First-principles data

Formula & Symmetry & Case & Theory & Result \\
\hline
CoAlSi$_{6}$ & No. 148 & (02$\bar{2}$1) surface plane, spin-paired calculation & r²SCAN & surface energy 1.21 J/m² \\
Tl2V3O7 & Cm & - & r2SCAN+U & density 4.94 g/cm³; energy above competing phases 24 meV/atom \\
FePd15O16 & Fmmm & - & r2SCAN+U & volume 12.5 Å³ per atom \\
KNaTlBi & No. 216 & - & HSE & calculated least direct gap 0.86 eV \\
Cu$_{3}$Ti$_{2}$Nb$_{2}$O$_{12}$ & No. 201 & - & r2SCAN+U & volume 10.8 Å³ per atom \\
Zn$_{2}$GaAl$_{2}$ & No. 139 & - & anisotropic Eliashberg theory in PBEsol & superconducting temperature by anisotropic Eliashberg theory 2.3 K \\
Sc$_{2}$Zn$_{2}$O & No. 227 & (110) surface plane & r2SCAN+rVV10 & surface energy 0.81 J/m² \\
monoclinic As2Se3 & P21/c & carriers: electrons & HSE & least vertical distance from the electrons' band to the next, near its edge, in HSE06, up to 5 eV 0.04 eV \\